Calculated properties

gaseous SnMe3(NHMe), name: trimethyl(methylamido)tin by binary-encounter-Bethe (BEB) theory on G0W0 levels//ωB97X-D3(BJ) (remark: not checked against measurements) => total cross section for ionization by electron impact at 70 eV 20.0 Å², total cross section for ionization by electron impact at 100 eV 19.1 Å², total cross section for ionization by electron impact at 200 eV 14.8 Å², total cross section for ionization by electron impact at 500 eV 8.47 Å², total cross section for ionization by electron impact at 1000 eV 5.08 Å²